HSE06-D3(BJ) on r2SCAN+rVV10 geometries gives one HF molecule on free-standing monolayer h-BN with a triangular nine-atom hole (six B and three N) whose 9 rim atoms each carry one H (remark: r2SCAN+rVV10 missed its lab check on the few such cases measured; a lower path may be missing; partly strain, at r2SCAN+rVV10's lattice constant) a barrier to pass through the sheet from its deepest physisorption well of 0.38 eV and a barrier from its well within the opening to the highest point of its way through of 0.38 eV.